Computed values

Compound & Symmetry & Functional & Result \\
\hline
Co$_4$Ni$_4$Ir & I4/mmm, tetragonal & r²SCAN & imaginary part of the interband dielectric function at 0.5 eV 103; imaginary part of the interband dielectric function at 0.75 eV 77; imaginary part of the interband dielectric function at 1 eV 53; imaginary part of the interband dielectric function at 1.25 eV 45; imaginary part of the interband dielectric function at 1.5 eV 35; imaginary part of the interband dielectric function at 2 eV 23 \\
TiPt & Pnma, orthorhombic & r²SCAN & imaginary part of the interband dielectric function at 3 eV 17; imaginary part of the interband dielectric function at 5 eV 15 \\
Sr$_3$Ni$_4$Sn$_4$ & Immm, orthorhombic & r²SCAN & imaginary part of the interband dielectric function at 0.5 eV 63; imaginary part of the interband dielectric function at 0.75 eV 31; imaginary part of the interband dielectric function at 1 eV 29; imaginary part of the interband dielectric function at 1.25 eV 19; imaginary part of the interband dielectric function at 1.5 eV 14; imaginary part of the interband dielectric function at 2 eV 11 \\
Sr$_3$LaRh$_8$ & R3m, rhombohedral & r²SCAN & imaginary part of the interband dielectric function at 0.5 eV 55; imaginary part of the interband dielectric function at 0.75 eV 51; imaginary part of the interband dielectric function at 1 eV 57; imaginary part of the interband dielectric function at 1.25 eV 44; imaginary part of the interband dielectric function at 1.5 eV 38; imaginary part of the interband dielectric function at 2 eV 18 \\
HoCoIn$_5$ & P4/mmm, tetragonal & r²SCAN & imaginary part of the interband dielectric function at 3 eV 17; imaginary part of the interband dielectric function at 5 eV 7.2 \\
Zn$_3$GaO$_4$ & I-42m, tetragonal & r²SCAN & imaginary part of the interband dielectric function at 0.5 eV 0.33; imaginary part of the interband dielectric function at 0.75 eV 0.09; imaginary part of the interband dielectric function at 1 eV 0.04; imaginary part of the interband dielectric function at 1.25 eV 0.06; imaginary part of the interband dielectric function at 1.5 eV 0.08; imaginary part of the interband dielectric function at 2 eV 0.05 \\
LaAlSn & I41md & r²SCAN & imaginary part of the interband dielectric function at 0.5 eV 81; imaginary part of the interband dielectric function at 0.75 eV 45; imaginary part of the interband dielectric function at 1 eV 31; imaginary part of the interband dielectric function at 1.25 eV 26; imaginary part of the interband dielectric function at 1.5 eV 23; imaginary part of the interband dielectric function at 2 eV 13 \\
Y$_6$ZnSe$_5$ & C2/m, monoclinic & r²SCAN & imaginary part of the interband dielectric function at 0.5 eV 22; imaginary part of the interband dielectric function at 0.75 eV 16; imaginary part of the interband dielectric function at 1 eV 19; imaginary part of the interband dielectric function at 1.25 eV 16; imaginary part of the interband dielectric function at 1.5 eV 11; imaginary part of the interband dielectric function at 2 eV 7.8 \\
VZn$_6$ & Fm-3m, cubic & r²SCAN & imaginary part of the interband dielectric function at 0.5 eV 17; imaginary part of the interband dielectric function at 0.75 eV 26; imaginary part of the interband dielectric function at 1 eV 37; imaginary part of the interband dielectric function at 1.25 eV 25; imaginary part of the interband dielectric function at 1.5 eV 17; imaginary part of the interband dielectric function at 2 eV 13 \\
Cr$_2$CoIr & P4/mmm, tetragonal & r²SCAN & imaginary part of the interband dielectric function at 0.5 eV 62; imaginary part of the interband dielectric function at 0.75 eV 50; imaginary part of the interband dielectric function at 1 eV 34; imaginary part of the interband dielectric function at 1.25 eV 31; imaginary part of the interband dielectric function at 1.5 eV 35; imaginary part of the interband dielectric function at 2 eV 28 \\
La$_4$NiGa & C2/c, monoclinic & r²SCAN & imaginary part of the interband dielectric function at 0.5 eV 83; imaginary part of the interband dielectric function at 0.75 eV 58; imaginary part of the interband dielectric function at 1 eV 48; imaginary part of the interband dielectric function at 1.25 eV 40; imaginary part of the interband dielectric function at 1.5 eV 32; imaginary part of the interband dielectric function at 2 eV 21 \\
MoPd$_9$Ag$_2$ & P4/mmm, tetragonal & r²SCAN & imaginary part of the interband dielectric function at 3 eV 14; imaginary part of the interband dielectric function at 5 eV 5.4 \\
Zr$_2$Ir$_2$Ga & Immm, orthorhombic & r²SCAN & imaginary part of the interband dielectric function at 0.5 eV 47; imaginary part of the interband dielectric function at 0.75 eV 48; imaginary part of the interband dielectric function at 1 eV 34; imaginary part of the interband dielectric function at 1.25 eV 29; imaginary part of the interband dielectric function at 1.5 eV 21; imaginary part of the interband dielectric function at 2 eV 12 \\
LaMnGe$_3$ & P6$_3$/mmc, hexagonal & r²SCAN & imaginary part of the interband dielectric function at 3 eV 18; imaginary part of the interband dielectric function at 5 eV 9.8 \\
NbMoRh$_6$ & P4/mmm, tetragonal & r²SCAN & imaginary part of the interband dielectric function at 0.5 eV 22; imaginary part of the interband dielectric function at 0.75 eV 51; imaginary part of the interband dielectric function at 1 eV 68; imaginary part of the interband dielectric function at 1.25 eV 64; imaginary part of the interband dielectric function at 1.5 eV 62; imaginary part of the interband dielectric function at 2 eV 55 \\
TaW$_7$ & P4/mmm, tetragonal & r²SCAN & imaginary part of the interband dielectric function at 0.5 eV 35; imaginary part of the interband dielectric function at 0.75 eV 24; imaginary part of the interband dielectric function at 1 eV 26; imaginary part of the interband dielectric function at 1.25 eV 30; imaginary part of the interband dielectric function at 1.5 eV 30; imaginary part of the interband dielectric function at 2 eV 24 \\